Computed values

| Formula | Space group | Case | Method | Hydrogen adsorption energy in the random phase approximation [eV] |
|---|---|---|---|---|
| Pt2SnBi | Pmmn | (001) surface, sites: 1 | RPA, on RPBE's structures | -0.08 |
| PdCu3(001) surface | P4/nmm, #129 | sites: 1 | RPA, on RPBE's structures | -0.41 |
| B20 rhodium silicide(100) surface | - | sites: 1 | RPA, on RPBE's structures | 0.12 |